| Crystal | Case | Method | Remark | Result |
|---|---|---|---|---|
| bare Rh(111) | Cl atom (in Cl4W; bonded to W, and to Rh of the surface; one of 3 alike) of the adsorbed product of the step WCl5 → WCl4* + Cl*, coverage 1.01 per nm² | RPBE ΔSCF on r²SCAN+rVV10 geometries | not checked against measurements; the product may have lower forms | BE(Cl 2p3/2) + Φ(adsorbate-free surface) − BE(Cl 2p3/2, Cl bonded to H in HCl gas) -3.71 eV |
| pristine Ir(111) | C atom (bonded to H and 2 C; one of 2 alike) of intact adsorbed (1,5-cyclooctadiene)(ethylcyclopentadienyl)iridium, at a coverage of 0.63/nm² | r²SCAN ΔSCF on r²SCAN+rVV10 geometries | not checked against measurements; partly dissociated, with a bond stretched by over 18%; a charge-transfer final state, so the main line may lie higher | core-level C 1s binding-energy shift (relative to C bonded to H, 2 C and Ir in gaseous Ir(EtCp)(cod), a mean over 2 such atoms, after adding the adsorbate-free surface's work function) -0.94 eV; final-state (screening) part of the C 1s shift (relative to C bonded to H, 2 C and Ir in gaseous Ir(EtCp)(cod), a mean over 2 such atoms, after adding the adsorbate-free surface's work function) -1.93 eV |